Calculated properties

According to LDA, Zr3N (P6_322) has a K0 of 148 GPa.
At the r²SCAN level, ZrGe2 (Fddd) shows a ρλ figure of merit of 13.8 10⁻¹⁶ Ω m², a resistivity–mean free path product along the most favorable axis of 11.8 10⁻¹⁶ Ω m², a ρλ along the worst axis of 15.8 10⁻¹⁶ Ω m² and a spin polarization of the current (negative for minority spin) of 0.00 %.
At the r²SCAN level, SrRh4Si3 (P4/mmm) shows a formation energy of -0.90 eV atom⁻¹.
At the r²SCAN level, TaOsIr (Pnma) shows a shear modulus of 115 GPa and an elastic modulus of 302 GPa.
At the r2SCAN+rVV10 level, LaRu2Si (I4_1/amd) shows a mean atomic volume of 18.8 Å^3/atom.
At the HSE06 with spin-orbit coupling where it matters, at 300 K level, CdBeTe2 (I-42d) shows a density of states effective mass of holes calculated with the HSE06 hybrid functional of 0.54 m0.
According to r2SCAN+rVV10, CsNaLi6Si8O20 (C2/m) has a magnetic moment of 0.00 Bohr magnetons per atom.
At the r²SCAN level, Tl2Ru2O7 (Fd-3m) shows a ΔE for O2 release of 0.91 eV per molecule.